First-principles data

Task: estimate the transition-state theory on r²SCAN+rVV10 (no better than guessing on published processes) result for the initial uptake of tricarbonyl(2,3-dimethylbutadiene)ruthenium after the inhibitor pyridine (100 Pa; a layer with a one-molecule gap in each cell wherever it stays) on bare Cu(111) versus methylated amorphous SiO2 (a model of SiOCH), with 2.8 Si-CH3 and 1.4 OH per nm² (precursor at 10 Pa) (remark: this method missed its lab check on sticking probabilities; first steps on ideal surfaces, not a film's selectivity; one patch of a glass that a learned potential made; the limits are for a further step that takes 1 s or no time; the slab may have a lower form; this approach missed its lab check on selectivity; uptake on Cu(111) is rough; uptake on SiOCH may be too low).
Answer: lower bound on the uptake rate on Cu(111) relative to that on SiOCH at 250 °C, as log10 -7.4 and upper limit of log10 of the uptake rate on Cu(111) over that on SiOCH at 250 °C -5.8